DFT results

With r²SCAN, we obtain for Sc2Ni3PtGa2 (space group P3m1) an electric field gradient (EFG) V_zz at platinum nuclei of -15.0 ×10²¹ V/m² and a Pt quadrupolar asymmetry parameter η_Q of 0.00.

With r²SCAN with HSE06 band edges, we obtain for the H vacancy in K3ErSi3O8(OH)2 (space group Pnma) (remark: 4f levels left out) a (+1/0) level relative to the valence band maximum of 1.38 eV and a (+1/0) level's depth below the conduction band minimum of 5.15 eV.

Calculations on Na2Ti2Sb2O (space group I4/mmm) with r²SCAN yield a PDOS(E_F) of titanium 3d orbitals per eV per atom of Ti of 0.10, a PDOS(E_F) of antimony 5s orbitals per eV per atom of Sb of 0.002, a PDOS(E_F) of antimony 5p orbitals per eV per atom of Sb of 0.049 and a PDOS(E_F) of oxygen 2p orbitals per eV per atom of O of 0.006.

Calculations on Ca2CoRuO6 (space group P-1) with r²SCAN+U yield an electric field gradient (EFG) V_zz at calcium nuclei of -2.80 ×10²¹ V/m², a Ca quadrupolar asymmetry parameter η_Q of 0.63, a magnitude of the Ca quadrupole coupling constant of 2.76 MHz, a max. NQR freq. (Ca) of 0.566 MHz, an electric field gradient (EFG) V_zz at cobalt nuclei of 14.6 ×10²¹ V/m² and a Co quadrupolar asymmetry parameter η_Q of 0.04.